Q: What does r2SCAN+SOC give for free holes in perovskite YLaO₃?
A: The Seebeck coefficient at 300 K (doping 1e+18 per cm³) is 744 μV/K, the Seebeck coefficient at 300 K (doping 1e+19 per cm³) is 546 μV/K, the Seebeck coefficient at 300 K (doping 1e+20 per cm³) is 348 μV/K and the Seebeck coefficient at 300 K (doping 1e+21 per cm³) is 155 μV/K.

In experiments on AlLaSrO4 (tetragonal, I4/mmm), the density is 5.93 g/cm³.
Q: What does r2SCAN meta-GGA give for AlLaSrO₄ [I4mm]?
A: The energy above hull is 5 meV/atom, the cohesive energy is 6.40 eV/atom and the density is 5.94 g/cm³.

Task: estimate the r2SCAN+SOC result for electrons as charge carriers in HfBa₆O₈ [Fm3̄m].
Answer: Seebeck coefficient at 900 K (doping 1e+18 per cm³) -602 μV/K, Seebeck coefficient at 900 K (doping 1e+19 per cm³) -406 μV/K, Seebeck coefficient at 900 K (doping 1e+20 per cm³) -225 μV/K and Seebeck coefficient at 900 K (doping 1e+21 per cm³) -124 μV/K

Task: estimate the r2SCAN+SOC result for electrons as charge carriers in CuCaAsO₄ [Imma].
Answer: highest power factor over relaxation time (300 K) 4.0 ×10¹⁰ W/(m K² s), highest power factor over relaxation time (600 K) 11 ×10¹⁰ W/(m K² s) and highest power factor over relaxation time (900 K) 19 ×10¹⁰ W/(m K² s)

Task: estimate the HSE06+SOC result for TeSeO [P21/m].
Answer: undoped carriers of each sign (900 K) 9.7e+14 per cm³

Q: What does r2SCAN+rVV10 give for DyTlTe₂ [R3̄m] (T/K = 300)?
A: The cubic forces at classical thermal displacements percent of harmonic is 22, the four phonon percent of heat carrying phonons scattering is 17 and the tunnelling percent of conductivity is 6.

Q: What does r2SCAN meta-GGA give for CaC2O4 [Pmna]?
A: The mean on site force constant (Ca) is 145 N/m, the mean on site force constant (C) is 879 N/m and the mean on site force constant (O) is 428 N/m.

Task: estimate the r2SCAN meta-GGA result for FeB₂ [Pnma].
Answer: strongest infrared line 554 cm-1, strongest infrared line's intensity 1857 km/mol, total infrared intensity 6628 km/mol and highest polar longitudinal frequency 947 cm-1

Q: What does r2SCAN+rVV10 give for NpLa₃K₄Se₈ [R3̄m] (remark: without LO-TO splitting)?
A: The highest zone-center phonon frequency is 176 cm⁻¹.

Task: estimate the r2SCAN meta-GGA result for CrBaSe₂F [P2₁/m] (T/K = 600).
Answer: lattice thermal conductivity within one 100 nm grain (a) 0.83 W/(m K), lattice thermal conductivity within one 100 nm grain (b) 1.7 W/(m K) and lattice thermal conductivity within one 100 nm grain (c) 0.60 W/(m K)

Q: What does HSE06+SOC give for holes in ZnPSeS2 [C2/m]?
A: The Seebeck coefficient at 900 K (doping 1e+18 per cm³) is 709 μV/K, the Seebeck coefficient at 900 K (doping 1e+19 per cm³) is 511 μV/K, the Seebeck coefficient at 900 K (doping 1e+20 per cm³) is 314 μV/K and the Seebeck coefficient at 900 K (doping 1e+21 per cm³) is 133 μV/K.

Q: What does r2SCAN meta-GGA give for La6CrGe2S14 [P1] (at 300 K)?
A: The cubic forces at classical thermal displacements percent of harmonic is 18, the four phonon percent of heat carrying phonons scattering is 11 and the tunnelling percent of conductivity is 15.